Ba2Ta2O7 [Cmcm] by DFT (r2SCAN) => compression modulus 109 GPa
Tc2GaAlGeSi [P4mm] by HSEsol, of the electrons alone, at long wavelengths => optical anisotropy Δn 0.297, optical refractive index 4.117
Zr3W2N8 [Cmce, No. 64] by DFT (r2SCAN) => calculated lowest direct bandgap 1.27 eV
PtSc6N4 [I4/mmm, No. 139] by DFT (r2SCAN) => resistivity ρ at 300 K 27 μΩ cm
CrTiN2 [Cmcm] by DFT (r2SCAN) => formation energy per atom -1.2 eV per atom
YHfN2 [Fd-3m], (100) surface by DFT (r2SCAN) => γ_surf 1.4 J/m^2
Li2CaSnGeTe4 [Cm, No. 8] by r2SCANh => high-frequency relative permittivity 10.81, frequency of the lowest Γ-point optical mode 31 cm-1, highest phonon frequency at Γ with the non-analytical term correction 343 cm-1
Li2GeSe3 [Amm2, No. 38] by DFT (r2SCAN) => compression modulus 33 GPa
Tc3N [P-6m2], spin-orbit: if heavy by isotropic Eliashberg theory in r2SCAN => isotropic Eliashberg T_c (r2SCAN, SOC-corrected where applicable) 2.6 K
Cu37Ga9Si6 [R3m] by DFT (r2SCAN) => shear modulus 66 GPa, E-modulus 172 GPa
OsGaP [Aea2, No. 41] by hybrid DFT (HSE06) (remark: without spin-orbit coupling) => calculated band gap 0.1 eV
NaCd11 [I4_1/amd, No. 141] by DFT (r2SCAN) => wavenumber of the softest optical phonon 19 cm-1, maximum zone-center phonon frequency without the nonanalytic correction 152 cm-1, frequency of Na vibrating in phase with its periodic images 72 cm-1